{"compound": "SrLa2O4", "space_group": "Cmce", "method": "r2SCAN with the gap of HSE06, with independent particles", "film extinction coefficient at 193 nm": 0.70, "film refractive index at 193 nm": 2.76}
{"compound": "Ba2UAs3", "space_group": "C2/m", "method": "r2SCAN with the gap of HSE06, with independent particles", "film extinction coefficient at 193 nm": 1.84, "film refractive index at 193 nm": 2.07}